Computed values

36H-CSi by HSE06 hybrid DFT => computed least direct gap 3.93 eV, computed band gap with spin-orbit coupling 2.71 eV; vs lab value: CSi (cubic, F-43m): smallest direct gap = 6.0 eV (300 K); CSi (α, P63mc): band gap = 3.0 eV (300 K)
C₂H₄CdIN₅ (space group P2₁/c) by HSE06 hybrid DFT => computed least direct gap 4.64 eV, computed band gap with spin-orbit coupling 4.52 eV, computed least direct gap with spin-orbit coupling 4.61 eV